DFT results

| Formula | Space group | Method | Result | experiment |
|---|---|---|---|---|
| MoMnLa2O6 | P2_1/c | r2SCAN+U | density 6.56 g/cm³; ΔE vs. competing phases 8 meV atom⁻¹ | - |
| Ir3Mn | Pm-3m | GGA-PBE | density 18.83 g/cm³; ΔE vs. competing phases -1 meV atom⁻¹; cohesion energy 6.64 eV per atom; total DOS at the Fermi energy 0.88 per eV per atom | - |
| BaTe3 | P6_3/mmc | GGA-PBE | density 6.36 g/cm³; ΔE vs. competing phases 214 meV atom⁻¹; cohesion energy 2.98 eV per atom; total DOS at the Fermi energy 0.84 per eV per atom | - |
| Bi3LiO4Br2 | Amm2 | optB86b-vdW | density 7.49 g/cm³; ΔE vs. competing phases -41 meV atom⁻¹ | - |
| Y3CHSe2 | P6_3/mmc | r²SCAN | density 5.54 g/cm³; cohesion energy 5.42 eV per atom | - |
| K2V4O11 | C2 | r²SCAN | density 2.70 g/cm³; cohesion energy 5.50 eV per atom | - |
| CaTlI3 | R3c | GGA-PBE | density 4.62 g/cm³; ΔE vs. competing phases 30 meV atom⁻¹; cohesion energy 2.80 eV per atom | - |
| SnRbBr3 | Pnma | r2SCAN+rVV10 | density 4.12 g/cm³; ΔE vs. competing phases 23 meV atom⁻¹; cohesion energy 3.06 eV per atom | - |
| ScTe2 | Pa-3 | GGA-PBE | density 5.51 g/cm³; ΔE vs. competing phases 182 meV atom⁻¹; cohesion energy 3.83 eV per atom; total DOS at the Fermi energy 1.24 per eV per atom | - |
| Ni3Mn2As3 | P6_3/mcm | r²SCAN | density 7.28 g/cm³; ΔE vs. competing phases 139 meV atom⁻¹; cohesion energy 3.87 eV per atom; total DOS at the Fermi energy 0.46 per eV per atom | - |
| Hf3SrO4N2 | P1 | r²SCAN | density 8.97 g/cm³; ΔE vs. competing phases 81 meV atom⁻¹; cohesion energy 7.16 eV per atom | - |
| Ni4MnCe | F-43m | r²SCAN | density 8.64 g/cm³; ΔE vs. competing phases 6 meV atom⁻¹; cohesion energy 4.61 eV per atom; total DOS at the Fermi energy 0.45 per eV per atom | - |
| BiPd | R3m | r²SCAN | density 11.06 g/cm³; ΔE vs. competing phases 89 meV atom⁻¹; cohesion energy 3.40 eV per atom; total DOS at the Fermi energy 0.45 per eV per atom | BiPd (sobolevskite, P63/mmc): density = 11.88 g/cm³ (X-ray density) |
| Ni2LiO4 | Imma | r²SCAN | density 4.85 g/cm³; ΔE vs. competing phases -41 meV atom⁻¹; cohesion energy 4.52 eV per atom | - |
| UO2(OH)2 | Cmce | r2SCAN+rVV10 | density 6.87 g/cm³; ΔE vs. competing phases -8 meV atom⁻¹; cohesion energy 5.47 eV per atom | density = 6.73 g/cm³ (α) |
| ZnSc3B4 | P-6m2 | r²SCAN | density 4.04 g/cm³; ΔE vs. competing phases 89 meV atom⁻¹; cohesion energy 5.48 eV per atom; total DOS at the Fermi energy 0.53 per eV per atom | - |
| InNaK2P2 | Ibam | GGA-PBE | density 2.74 g/cm³; ΔE vs. competing phases -43 meV atom⁻¹; cohesion energy 2.46 eV per atom | InNaK2P2 (phase not stated): density = 2.813 g/cm³ (orthorhombic, X-ray density) |
| PNH3Br3 | Cm | r2SCAN+D3 | density 3.03 g/cm³ | - |
| EuGa2Te4 | I422 | GGA-PBE | density 5.82 g/cm³; ΔE vs. competing phases 15 meV atom⁻¹; cohesion energy 3.12 eV per atom; total DOS at the Fermi energy 0.33 per eV per atom | - |
| PaLaO4 | I4_1/amd | r²SCAN | density 8.57 g/cm³; ΔE vs. competing phases 35 meV atom⁻¹ | - |
| PtBa | P6_3/mmc | r²SCAN | density 9.05 g/cm³; ΔE vs. competing phases -43 meV atom⁻¹; cohesion energy 4.75 eV per atom; total DOS at the Fermi energy 0.25 per eV per atom | - |
| BaK2O2 | I-42d | r²SCAN | density 3.37 g/cm³; ΔE vs. competing phases 71 meV atom⁻¹; cohesion energy 3.62 eV per atom | - |
| SnBi2Tl2Se6 | P-31m | r²SCAN | density 6.88 g/cm³; ΔE vs. competing phases 41 meV atom⁻¹; cohesion energy 2.91 eV per atom; total DOS at the Fermi energy 0.04 per eV per atom | - |
| V6GaP | Pm-3 | GGA-PBE | density 6.48 g/cm³; ΔE vs. competing phases 24 meV atom⁻¹; cohesion energy 5.20 eV per atom; total DOS at the Fermi energy 1.59 per eV per atom | - |
| FeMgGe | P4/nmm | r²SCAN | density 5.28 g/cm³; ΔE vs. competing phases 43 meV atom⁻¹; cohesion energy 3.58 eV per atom; total DOS at the Fermi energy 0.41 per eV per atom | - |
| LaCa2Ge2Si2 | P-4m2 | r²SCAN | density 4.23 g/cm³; cohesion energy 4.31 eV per atom; total DOS at the Fermi energy 0.46 per eV per atom | - |
| B-type AlP3O9 | - | r2SCAN+rVV10 | density 2.42 g/cm³; ΔE vs. competing phases 12 meV atom⁻¹; cohesion energy 5.66 eV per atom | AlP3O9 (phase not stated): density = 2.78 g/cm³ (298 K) |
| In2Ca5Te3Cl10 | R-3m | r2SCAN+rVV10 | density 3.39 g/cm³; ΔE vs. competing phases 40 meV atom⁻¹; cohesion energy 4.02 eV per atom; total DOS at the Fermi energy 0.09 per eV per atom | - |
| MnWF6 | R-3 | r2SCAN+U | density 5.12 g/cm³ | - |
| ordered Cs0.5Li0.5BeAs | P-3m1 | r²SCAN | density 4.13 g/cm³; ΔE vs. competing phases 76 meV atom⁻¹; cohesion energy 3.10 eV per atom | - |
| ZrCl2 | Pnma | GGA-PBE | density 3.42 g/cm³; ΔE vs. competing phases 33 meV atom⁻¹; cohesion energy 4.70 eV per atom | - |
| Co4S5 | I-4 | r²SCAN | density 4.00 g/cm³; cohesion energy 4.10 eV per atom; total DOS at the Fermi energy 0.70 per eV per atom | - |